Simulation summary

When valence-band holes in orthorhombic KB5O6(OH)4·2H2O [Aea2] is calculated with HSE06+SOC (remark: The holes are so heavy that they may hop rather than move in bands, which the calculation assumes), the thermopower at 900 K for a doping level of 1e+18 cm⁻³ is 786 uV/K, the thermopower at 900 K for a doping level of 1e+19 cm⁻³ is 588 uV/K, the thermopower at 900 K for a doping level of 1e+20 cm⁻³ is 389 uV/K and the thermopower at 900 K for a doping level of 1e+21 cm⁻³ is 189 uV/K. When holes in Ag5BiSe4 [Immm] is calculated with r²SCAN+SOC (remark: The undoped crystal's own electrons and holes change the coefficient by 10 μV/K or more up to 10¹⁹ per cm³ at 300 K, up to 10²⁰ at 600 K and up to 10²⁰ at 900 K, and the second set's often at heavier doping and lower temperature too. Those values, of which some even have their sign reversed, hang on the gap, and on giving electrons and holes the same relaxation time. r2SCAN usually makes a gap too narrow. HSE06 gives these bands a gap of 0.43 eV), the thermopower at 900 K for a doping level of 1e+18 cm⁻³ is -18 uV/K, the thermopower at 900 K for a doping level of 1e+19 cm⁻³ is -9 uV/K, the thermopower at 900 K for a doping level of 1e+20 cm⁻³ is 77 uV/K and the thermopower at 900 K for a doping level of 1e+21 cm⁻³ is 82 uV/K. When valence-band holes in Gd2S3-type Sc2O3 is calculated with r²SCAN+SOC, the thermopower at 900 K for a doping level of 1e+18 cm⁻³ is 791 uV/K, the thermopower at 900 K for a doping level of 1e+19 cm⁻³ is 592 uV/K, the thermopower at 900 K for a doping level of 1e+20 cm⁻³ is 394 uV/K and the thermopower at 900 K for a doping level of 1e+21 cm⁻³ is 197 uV/K. When holes in OsSi2 [C2/m] is calculated with HSE06+SOC, the thermopower at 900 K for a doping level of 1e+18 cm⁻³ is 64 uV/K, the thermopower at 900 K for a doping level of 1e+19 cm⁻³ is 89 uV/K, the thermopower at 900 K for a doping level of 1e+20 cm⁻³ is 213 uV/K and the thermopower at 900 K for a doping level of 1e+21 cm⁻³ is 104 uV/K. We ran HSE06+SOC on valence-band holes in rhombohedral Li2ZrTeO6 [R3] and found that its thermopower at 900 K for a doping level of 1e+18 cm⁻³ is 894 uV/K, its thermopower at 900 K for a doping level of 1e+19 cm⁻³ is 696 uV/K, its thermopower at 900 K for a doping level of 1e+20 cm⁻³ is 498 uV/K and its thermopower at 900 K for a doping level of 1e+21 cm⁻³ is 301 uV/K. We ran r²SCAN+SOC on valence-band holes in rhombohedral Zn4InAs3 [R-3m] (remark: The undoped crystal's own electrons and holes change the coefficient by 10 μV/K or more up to 10²¹ per cm³ at 300 K, up to 10²¹ at 600 K and up to 10²¹ at 900 K, and the second set's often at heavier doping and lower temperature too. Those values, of which some even have their sign reversed, hang on the overlap, and on giving electrons and holes the same relaxation time. r2SCAN can close a real gap. HSE06 gives these bands no gap) and found that its thermopower at 900 K for a doping level of 1e+18 cm⁻³ is -17 uV/K, its thermopower at 900 K for a doping level of 1e+19 cm⁻³ is -17 uV/K, its thermopower at 900 K for a doping level of 1e+20 cm⁻³ is -15 uV/K and its thermopower at 900 K for a doping level of 1e+21 cm⁻³ is 3 uV/K. When electrons in BaAs2F8 [C2/m] is calculated with HSE06+SOC, the thermopower at 900 K for a doping level of 1e+18 cm⁻³ is -748 uV/K, the thermopower at 900 K for a doping level of 1e+19 cm⁻³ is -550 uV/K, the thermopower at 900 K for a doping level of 1e+20 cm⁻³ is -352 uV/K and the thermopower at 900 K for a doping level of 1e+21 cm⁻³ is -158 uV/K. When holes in ErCl3 [C2/m] is calculated with r²SCAN+SOC, the thermopower at 900 K for a doping level of 1e+18 cm⁻³ is 780 uV/K, the thermopower at 900 K for a doping level of 1e+19 cm⁻³ is 581 uV/K, the thermopower at 900 K for a doping level of 1e+20 cm⁻³ is 384 uV/K and the thermopower at 900 K for a doping level of 1e+21 cm⁻³ is 196 uV/K. When valence-band holes in orthorhombic Cd4OS3 [Pmn21] is calculated with r²SCAN+SOC (remark: The undoped crystal's own electrons and holes change the coefficient by 10 μV/K or more up to 10¹⁸ per cm³ at 900 K, and the second set's often at heavier doping and lower temperature too. Those values hang on the gap, and on giving electrons and holes the same relaxation time. r2SCAN usually makes a gap too narrow. HSE06 gives these bands a gap of 1.77 eV), the thermopower at 900 K for a doping level of 1e+18 cm⁻³ is 726 uV/K, the thermopower at 900 K for a doping level of 1e+19 cm⁻³ is 554 uV/K, the thermopower at 900 K for a doping level of 1e+20 cm⁻³ is 359 uV/K and the thermopower at 900 K for a doping level of 1e+21 cm⁻³ is 176 uV/K. When valence-band holes in antiperovskite Li3OBr [Pm-3m] is calculated with HSE06+SOC, the thermopower at 900 K for a doping level of 1e+18 cm⁻³ is 856 uV/K, the thermopower at 900 K for a doping level of 1e+19 cm⁻³ is 658 uV/K, the thermopower at 900 K for a doping level of 1e+20 cm⁻³ is 460 uV/K and the thermopower at 900 K for a doping level of 1e+21 cm⁻³ is 269 uV/K. We ran HSE06+SOC on n-type carriers in orthorhombic MgMoTeO6 [P21212] and found that its thermopower at 900 K for a doping level of 1e+18 cm⁻³ is -779 uV/K, its thermopower at 900 K for a doping level of 1e+19 cm⁻³ is -580 uV/K, its thermopower at 900 K for a doping level of 1e+20 cm⁻³ is -383 uV/K and its thermopower at 900 K for a doping level of 1e+21 cm⁻³ is -190 uV/K. We ran HSE06+SOC on holes in CaZrGeO5 [P-1] and found that its thermopower at 900 K for a doping level of 1e+18 cm⁻³ is 837 uV/K, its thermopower at 900 K for a doping level of 1e+19 cm⁻³ is 638 uV/K, its thermopower at 900 K for a doping level of 1e+20 cm⁻³ is 440 uV/K and its thermopower at 900 K for a doping level of 1e+21 cm⁻³ is 241 uV/K. When n-type carriers in tetragonal Ag2MgSiS4 [I-4] is calculated with r²SCAN+SOC, the thermopower at 900 K for a doping level of 1e+18 cm⁻³ is -464 uV/K, the thermopower at 900 K for a doping level of 1e+19 cm⁻³ is -270 uV/K and the thermopower at 900 K for a doping level of 1e+20 cm⁻³ is -108 uV/K. When valence-band holes in inverse spinel Zn2SnO4 [Imma] is calculated with r²SCAN+SOC, the thermopower at 900 K for a doping level of 1e+18 cm⁻³ is 798 uV/K, the thermopower at 900 K for a doping level of 1e+19 cm⁻³ is 601 uV/K, the thermopower at 900 K for a doping level of 1e+20 cm⁻³ is 402 uV/K and the thermopower at 900 K for a doping level of 1e+21 cm⁻³ is 201 uV/K. When n-type carriers in orthorhombic PtOF2 [Pca21] is calculated with HSE06+SOC, the thermopower at 900 K for a doping level of 1e+18 cm⁻³ is -725 uV/K, the thermopower at 900 K for a doping level of 1e+19 cm⁻³ is -527 uV/K, the thermopower at 900 K for a doping level of 1e+20 cm⁻³ is -331 uV/K and the thermopower at 900 K for a doping level of 1e+21 cm⁻³ is -157 uV/K. When valence-band holes in NaCl-type RbH is calculated with r²SCAN+SOC, the thermopower at 900 K for a doping level of 1e+18 cm⁻³ is 796 uV/K, the thermopower at 900 K for a doping level of 1e+19 cm⁻³ is 598 uV/K, the thermopower at 900 K for a doping level of 1e+20 cm⁻³ is 401 uV/K and the thermopower at 900 K for a doping level of 1e+21 cm⁻³ is 212 uV/K. When holes in BeSO4 [I-4] is calculated with HSE06+SOC (remark: The holes are so heavy that they may hop rather than move in bands, which the calculation assumes), the thermopower at 900 K for a doping level of 1e+18 cm⁻³ is 941 uV/K, the thermopower at 900 K for a doping level of 1e+19 cm⁻³ is 743 uV/K, the thermopower at 900 K for a doping level of 1e+20 cm⁻³ is 544 uV/K and the thermopower at 900 K for a doping level of 1e+21 cm⁻³ is 346 uV/K. When n-type carriers in monoclinic Li2ZrO3 is calculated with r²SCAN+SOC, the thermopower at 900 K for a doping level of 1e+18 cm⁻³ is -674 uV/K, the thermopower at 900 K for a doping level of 1e+19 cm⁻³ is -476 uV/K, the thermopower at 900 K for a doping level of 1e+20 cm⁻³ is -287 uV/K and the thermopower at 900 K for a doping level of 1e+21 cm⁻³ is -135 uV/K. We ran r²SCAN+SOC on valence-band holes in monoclinic CaMo2O7 [P21] (remark: The holes are so heavy that they may hop rather than move in bands, which the calculation assumes) and found that its thermopower at 900 K for a doping level of 1e+18 cm⁻³ is 898 uV/K, its thermopower at 900 K for a doping level of 1e+19 cm⁻³ is 700 uV/K, its thermopower at 900 K for a doping level of 1e+20 cm⁻³ is 502 uV/K and its thermopower at 900 K for a doping level of 1e+21 cm⁻³ is 304 uV/K. When valence-band holes in half-Heusler TiIrSb is calculated with HSE06+SOC, the thermopower at 900 K for a doping level of 1e+18 cm⁻³ is 748 uV/K, the thermopower at 900 K for a doping level of 1e+19 cm⁻³ is 551 uV/K, the thermopower at 900 K for a doping level of 1e+20 cm⁻³ is 356 uV/K and the thermopower at 900 K for a doping level of 1e+21 cm⁻³ is 186 uV/K. We ran HSE06+SOC on valence-band holes in monoclinic CsLiSO3·2H2O [Cm] and found that its thermopower at 900 K for a doping level of 1e+18 cm⁻³ is 806 uV/K, its thermopower at 900 K for a doping level of 1e+19 cm⁻³ is 607 uV/K, its thermopower at 900 K for a doping level of 1e+20 cm⁻³ is 408 uV/K and its thermopower at 900 K for a doping level of 1e+21 cm⁻³ is 206 uV/K. We ran r²SCAN+SOC on electrons in CaAgBi [P63/mmc] (remark: The undoped crystal's own electrons and holes change the coefficient by 10 μV/K or more up to 10²⁰ per cm³ at 300 K, up to 10²¹ at 600 K and up to 10²¹ at 900 K, and the second set's often at heavier doping and lower temperature too. Those values hang on the overlap, and on giving electrons and holes the same relaxation time. r2SCAN can close a real gap. HSE06 gives these bands no gap) and found that its thermopower at 900 K for a doping level of 1e+18 cm⁻³ is -72 uV/K, its thermopower at 900 K for a doping level of 1e+19 cm⁻³ is -73 uV/K, its thermopower at 900 K for a doping level of 1e+20 cm⁻³ is -81 uV/K and its thermopower at 900 K for a doping level of 1e+21 cm⁻³ is -79 uV/K. When valence-band holes in tetragonal CuBe2GaSe4 [I-42m] is calculated with r²SCAN+SOC, the thermopower at 900 K for a doping level of 1e+18 cm⁻³ is 738 uV/K, the thermopower at 900 K for a doping level of 1e+19 cm⁻³ is 540 uV/K, the thermopower at 900 K for a doping level of 1e+20 cm⁻³ is 346 uV/K and the thermopower at 900 K for a doping level of 1e+21 cm⁻³ is 174 uV/K. We ran r²SCAN+SOC on valence-band holes in orthorhombic BaCu2SiTe4 [I222] (remark: The undoped crystal's own electrons and holes change the coefficient by 10 μV/K or more up to 10¹⁹ per cm³ at 300 K, up to 10¹⁹ at 600 K and up to 10²⁰ at 900 K, and the second set's often at heavier doping and lower temperature too. Those values, of which some even have their sign reversed, hang on the gap, and on giving electrons and holes the same relaxation time. r2SCAN usually makes a gap too narrow. HSE06 gives these bands a gap of 0.59 eV) and found that its thermopower at 900 K for a doping level of 1e+18 cm⁻³ is -30 uV/K, its thermopower at 900 K for a doping level of 1e+19 cm⁻³ is 17 uV/K, its thermopower at 900 K for a doping level of 1e+20 cm⁻³ is 147 uV/K and its thermopower at 900 K for a doping level of 1e+21 cm⁻³ is 48 uV/K. When n-type carriers in double perovskite Sr2ScSbO6 [P21/c] is calculated with HSE06+SOC, the thermopower at 900 K for a doping level of 1e+18 cm⁻³ is -674 uV/K, the thermopower at 900 K for a doping level of 1e+19 cm⁻³ is -477 uV/K, the thermopower at 900 K for a doping level of 1e+20 cm⁻³ is -284 uV/K and the thermopower at 900 K for a doping level of 1e+21 cm⁻³ is -120 uV/K. When electrons in K4BaU3O12 [Im-3m] is calculated with r²SCAN+SOC (remark: The undoped crystal's own electrons and holes change the coefficient by 10 μV/K or more up to 10¹⁸ per cm³ at 900 K, and the second set's often at heavier doping and lower temperature too. Those values hang on the gap, and on giving electrons and holes the same relaxation time. r2SCAN usually makes a gap too narrow; The electrons are so heavy that they may hop rather than move in bands, which the calculation assumes), the thermopower at 900 K for a doping level of 1e+18 cm⁻³ is -833 uV/K, the thermopower at 900 K for a doping level of 1e+19 cm⁻³ is -703 uV/K, the thermopower at 900 K for a doping level of 1e+20 cm⁻³ is -506 uV/K and the thermopower at 900 K for a doping level of 1e+21 cm⁻³ is -310 uV/K. We ran r²SCAN+SOC on n-type carriers in rock-salt NaI and found that its thermopower at 900 K for a doping level of 1e+18 cm⁻³ is -475 uV/K, its thermopower at 900 K for a doping level of 1e+19 cm⁻³ is -280 uV/K and its thermopower at 900 K for a doping level of 1e+20 cm⁻³ is -113 uV/K. When valence-band holes in monoclinic Y4Al2O9 is calculated with HSE06+SOC (remark: The holes are so heavy that they may hop rather than move in bands, which the calculation assumes), the thermopower at 900 K for a doping level of 1e+18 cm⁻³ is 858 uV/K, the thermopower at 900 K for a doping level of 1e+19 cm⁻³ is 660 uV/K, the thermopower at 900 K for a doping level of 1e+20 cm⁻³ is 462 uV/K and the thermopower at 900 K for a doping level of 1e+21 cm⁻³ is 263 uV/K. We ran r²SCAN+SOC on n-type carriers in monoclinic Cu2ZnSiS4 [Pc] and found that its thermopower at 900 K for a doping level of 1e+18 cm⁻³ is -600 uV/K, its thermopower at 900 K for a doping level of 1e+19 cm⁻³ is -407 uV/K, its thermopower at 900 K for a doping level of 1e+20 cm⁻³ is -247 uV/K and its thermopower at 900 K for a doping level of 1e+21 cm⁻³ is -122 uV/K. When n-type carriers in trigonal InGa3N4 [P3m1] is calculated with r²SCAN+SOC, the thermopower at 900 K for a doping level of 1e+18 cm⁻³ is -393 uV/K, the thermopower at 900 K for a doping level of 1e+19 cm⁻³ is -207 uV/K and the thermopower at 900 K for a doping level of 1e+20 cm⁻³ is -74 uV/K. We ran HSE06+SOC on n-type carriers in skutterudite IrSb3 and found that its thermopower at 900 K for a doping level of 1e+18 cm⁻³ is -273 uV/K, its thermopower at 900 K for a doping level of 1e+19 cm⁻³ is -485 uV/K, its thermopower at 900 K for a doping level of 1e+20 cm⁻³ is -308 uV/K and its thermopower at 900 K for a doping level of 1e+21 cm⁻³ is -158 uV/K. When valence-band holes in monoclinic AgCdAlTe3 [Cm] is calculated with HSE06+SOC, the thermopower at 900 K for a doping level of 1e+18 cm⁻³ is 623 uV/K, the thermopower at 900 K for a doping level of 1e+19 cm⁻³ is 426 uV/K, the thermopower at 900 K for a doping level of 1e+20 cm⁻³ is 234 uV/K and the thermopower at 900 K for a doping level of 1e+21 cm⁻³ is 72 uV/K.